Simulation summary

Within r2SCAN shifted to the HSE06 gap, TcCaF6 [P312] is found to have a direct absorption onset at α = 1 μm⁻¹ of 4.56 eV, a calculated blueshift of the absorption onset from the bandgap of 0.03 eV, a direct absorption onset at α = 10 μm⁻¹ of 7.53 eV, an α_dir(589 nm) of 0.00 per μm and a photovoltaic efficiency limit of a 0.5 μm film from direct optical transitions of 0.0 %.

ScZnKCl6 [P-31c] was studied in r2SCAN+rVV10 shifted to the HSE06 gap, where its direct absorption onset at α = 1 μm⁻¹ equals 5.34 eV, its calculated blueshift of the absorption onset from the bandgap equals 0.02 eV, its direct absorption onset at α = 10 μm⁻¹ equals 5.70 eV, its α_dir(589 nm) equals 0.00 per μm and its photovoltaic efficiency limit of a 0.5 μm film from direct optical transitions equals 0.0 %.

SrN2H6I2 [C2/m] was studied in r2SCAN+rVV10 shifted to the HSE06 gap, where its direct absorption onset at α = 1 μm⁻¹ equals 5.02 eV, its calculated blueshift of the absorption onset from the bandgap equals 0.09 eV, its direct absorption onset at α = 10 μm⁻¹ equals 5.79 eV, its α_dir(589 nm) equals 0.00 per μm and its photovoltaic efficiency limit of a 0.5 μm film from direct optical transitions equals 0.0 %.

InCaKCl4 [I4mm] was studied in r2SCAN+rVV10 shifted to the HSE06 gap, where its direct absorption onset at α = 1 μm⁻¹ equals 4.38 eV, its calculated blueshift of the absorption onset from the bandgap equals 0.00 eV, its direct absorption onset at α = 10 μm⁻¹ equals 4.45 eV, its α_dir(589 nm) equals 0.00 per μm and its photovoltaic efficiency limit of a 0.5 μm film from direct optical transitions equals 0.0 %.

Within r2SCAN shifted to the HSE06 gap, Be2NaRb3F8 [P-3m1] is found to have a direct absorption onset at α = 1 μm⁻¹ of 9.52 eV, a calculated blueshift of the absorption onset from the bandgap of 0.45 eV, a direct absorption onset at α = 10 μm⁻¹ of 10.18 eV, an α_dir(589 nm) of 0.00 per μm and a photovoltaic efficiency limit of a 0.5 μm film from direct optical transitions of 0.0 %.

ordered Mg0.25Zn0.75S [I-42m] was studied in r2SCAN shifted to the HSE06 gap, where its direct absorption onset at α = 1 μm⁻¹ equals 3.64 eV, its calculated blueshift of the absorption onset from the bandgap equals 0.02 eV, its direct absorption onset at α = 10 μm⁻¹ equals 4.71 eV, its α_dir(589 nm) equals 0.00 per μm and its photovoltaic efficiency limit of a 0.5 μm film from direct optical transitions equals 0.7 %.

Within r2SCAN shifted to the HSE06 gap, CuBeF5 [C2/c] is found to have a direct absorption onset at α = 1 μm⁻¹ of 3.90 eV, a calculated blueshift of the absorption onset from the bandgap of 0.00 eV, a direct absorption onset at α = 10 μm⁻¹ of 3.96 eV, an α_dir(589 nm) of 0.00 per μm and a photovoltaic efficiency limit of a 0.5 μm film from direct optical transitions of 0.1 %.

C10H8N2S2 [P21/c] was studied in r2SCAN+rVV10 shifted to the HSE06 gap, where its direct absorption onset at α = 1 μm⁻¹ equals 3.84 eV, its calculated blueshift of the absorption onset from the bandgap equals 0.24 eV, its direct absorption onset at α = 10 μm⁻¹ equals 3.86 eV, its α_dir(589 nm) equals 0.00 per μm and its photovoltaic efficiency limit of a 0.5 μm film from direct optical transitions equals 0.2 %.

Mg2Rb3Cl7 [I4/mmm] was studied in r2SCAN+rVV10 shifted to the HSE06 gap, where its direct absorption onset at α = 1 μm⁻¹ equals 6.49 eV, its calculated blueshift of the absorption onset from the bandgap equals 0.33 eV, its direct absorption onset at α = 10 μm⁻¹ equals 7.25 eV, its α_dir(589 nm) equals 0.00 per μm and its photovoltaic efficiency limit of a 0.5 μm film from direct optical transitions equals 0.0 %.

CoBa3O4 [C2/c] was studied in r2SCAN+U shifted to the HSE06 gap, where its direct absorption onset at α = 1 μm⁻¹ equals 3.70 eV, its calculated blueshift of the absorption onset from the bandgap equals 0.30 eV, its direct absorption onset at α = 10 μm⁻¹ equals 4.19 eV, its α_dir(589 nm) equals 0.00 per μm and its photovoltaic efficiency limit of a 0.5 μm film from direct optical transitions equals 0.7 %.

Within r2SCAN shifted to the HSE06 gap + spin-orbit coupling, PbLa2Br8 [C2/m] is found to have a direct absorption onset at α = 1 μm⁻¹ of 3.47 eV, a calculated blueshift of the absorption onset from the bandgap of 0.08 eV, a direct absorption onset at α = 10 μm⁻¹ of 3.88 eV, an α_dir(589 nm) of 0.00 per μm and a photovoltaic efficiency limit of a 0.5 μm film from direct optical transitions of 1.3 %.

BaTaVO6 [P3] was studied in r2SCAN shifted to the HSE06 gap, where its direct absorption onset at α = 1 μm⁻¹ equals 4.22 eV, its calculated blueshift of the absorption onset from the bandgap equals 0.13 eV, its direct absorption onset at α = 10 μm⁻¹ equals 4.34 eV, its α_dir(589 nm) equals 0.00 per μm and its photovoltaic efficiency limit of a 0.5 μm film from direct optical transitions equals 0.0 %.